First-principles data

compound  case  method  surface energy per unit area [J m-2]
B2 TiFe (111)  top layer half a plane of Fe, then Ti  r2SCAN  3.2